DFT results

At the r2SCAN level, an O atom (bonded to 1 In, 1 Ga and 1 Zn at 1.82 to 2.05 Å) in a-InGaZnO4 at a low density of 4.75 g/cm³ (quenched sample no. 6, free of defects) (remark: such values missed their lab check; a learned potential made the glass) shows a ¹⁷O NMR quadrupolar coupling parameter C_Q of 4.36 MHz and a quadrupole asymmetry parameter η of 0.71.